Computed values

Formula & Symmetry & Theory & Unscreened Drude ħω_p [eV] & Lowest principal unscreened plasma frequency [eV] & Lowest plasmon frequency [eV] & αs (opaque sample) [%] & Daylight transmittance of a 10 nm film [%] & Spectral width of the indefinite-permittivity range [eV] \\
\hline
Ba2BiGaP & P2_1/m & r2SCAN+rVV10 & 2.52 & 0.75 & 10.71 & 65 & 49 & 0.47 \\